{"formula": "CaAuAl2", "sg": "Cmcm", "case": "(001) surface, 7.0 Å film", "xc": "PBEsol", "theoretical E_gap [eV]": 0.00}